Calculated properties

When W2ReSi6 (space group C222) is calculated with r2SCAN, the net spin moment is 0.00 μB per atom. When Ba6Mg19Al4 (space group R3m) is calculated with r2SCAN (remark: the magnetic order is undecided), the maximum on-site magnetic moment is 0.03 μB, the magnetisation μ0M is 0.01 T and the magnitude of the spin polarisation P at the Fermi energy is 1 %. We ran r2SCAN on Cr2AlB2 MAB phase and found that its ΔHf is -0.39 eV per atom. We ran HSE06 on Mg2FeO3 (space group P-3m1) (remark: the magnetic order is undecided) and found that its net spin moment is 0.67 μB per atom. We ran r2SCAN+U on Co4B6O13 (space group I-43m) and found that its ΔHf is -2.24 eV per atom. When Ti2NbWC4 (space group P63/mmc) is calculated with r2SCAN, the calculated bandgap is 0.00 eV. When Ba2(SO4)2·H2O (space group P1) is calculated with r2SCAN, the net spin moment is 0.00 μB per atom. When CsNb9C6Se6 (space group P-31m) is calculated with r2SCAN, the calculated bandgap is 0.00 eV. When PtSiS (space group P213) is calculated with PBEsol, the cell volume per atom is 16.0 Å3/atom. When Mo4RuOsSi2 (space group P4mm) is calculated with PBEsol, the cell volume per atom is 14.2 Å3/atom. We ran r2SCAN+U on LiNiVO4 (space group P2/c) and found that its net spin moment is 0.00 μB per atom. We ran r2SCAN on the (010) surface of Ta2C (space group Cmce) and found that its surface formation energy is 2.93 J/m2. We ran HSE06 on ScHf4Ir2Cu3Sn5 (space group C2) and found that its calculated bandgap is 0.23 eV. We ran r2SCAN on BaMg2Sb2 (space group P-3m1) and found that its calculated density is 4.38 g/cm3, its formation energy ΔEcp relative to the most competing phases is -112 meV per atom and its atomization energy per atom is 3.08 eV per atom. As measured, BaMg2Sb2 (P-3m1) has a density of 4.47 g/cm³ (Al2CaSi2 type, X-ray density). We ran r2SCAN on Mg5RhPd5Pb (space group Cmmm) and found that its net spin moment is 0.00 μB per atom. When KCa2Mo2O8(OH)·H2O (space group Cm) is calculated with r2SCAN, the ΔHf is -2.26 eV per atom. When the (010) face of NiPt2Si6 (space group Immm) (sites: 2) is calculated with RPA, on RPBE's structures, the adsorption energy ΔE_ads of H at the random-phase approximation (RPA) level is 0.23 eV, the E_ads^RPA(CO) is -0.42 eV and the E_ads(H) − E_ads(CO) (RPA) is 0.65 eV. When K3Sr5Sm4AsS11 (space group Pmma) is calculated with r2SCAN+rVV10 (remark: 4f levels left out), the calculated bandgap is 1.41 eV. We ran r2SCAN on CsPd12Ag3S2 (space group P-3) and found that its net spin moment is 0.00 μB per atom. When Ga2(SeO4)3 (space group R-3) is calculated with r2SCAN, the G is 34 GPa and the Young's modulus is 85 GPa. We ran r2SCAN+rVV10 on Nb6PdZn (space group Pm-3) and found that its calculated density is 8.88 g/cm3, its formation energy ΔEcp relative to the most competing phases is 57 meV per atom, its atomization energy per atom is 5.95 eV per atom and its density of states at the Fermi level is 1.30 per eV per atom. When ThAl2 (space group I41/amd) is calculated with r2SCAN, the calculated density is 6.71 g/cm3, the formation energy ΔEcp relative to the most competing phases is -58 meV per atom, the atomization energy per atom is 4.88 eV per atom and the density of states at the Fermi level is 0.10 per eV per atom. In the lab, ThAl2 (AlB2 type, P6/mmm) shows a density of 6.85 g/cm³ (powder, X-ray density). When TaN (space group Pm) is calculated with revTPSS, the ΔHf is -1.21 eV per atom. In experiments on TaN (phase not stated), the formation enthalpy is -58.2 kcal/mol (298 K). We ran r2SCAN on Ti3C (space group P-3m1) and found that its net spin moment is 0.00 μB per atom. We ran r2SCAN on the (111) face of LaIr2InN (space group Cmcm) and found that its surface formation energy is 1.11 J/m2. We ran PBEsol on ZrTi4N5 (space group I4/m) and found that its ΔHf is -1.88 eV per atom. When K8Ba8IrNb7S32 (space group Pm) is calculated with r2SCAN, the cell volume per atom is 29.1 Å3/atom. When the (111) face of LiCu3 (space group Pm-3m) is calculated with r2SCAN, the surface formation energy is 1.21 J/m2. When the (101) face of Y4ON (space group P21/m) is calculated with r2SCAN, the workfunction is 3.27 eV. When Cs19InAs4S16F8 (space group Amm2) is calculated with r2SCAN, the cell volume per atom is 35.5 Å3/atom. We ran r2SCAN on Li2CaZr2N4 (space group R-3m) and found that its cell volume per atom is 11.5 Å3/atom. We ran HSE06+D3 on CaIn2Se4 (space group Cccm) and found that its net spin moment is 0.00 μB per atom.